With HSE06 hybrid DFT, we obtain for Mg2Ni3O8 (C2/m) a calculated minimum direct band gap of 2.708 eV.

Calculations on InAlSe3 (Cmc2_1) (ε_biax = +3% in the (010) plane) with HSE06+D3 yield a calculated minimum direct band gap of 1.790 eV, a strain energy per atom of 15.38 meV atom⁻¹ and an average in-plane stress (tensile positive) of 3.139 GPa.